Computed values

1. IrSi2 in Fm-3m, No. 225: PBEsol with the coupling to phonons γ 4.13 mJ/(mol K²)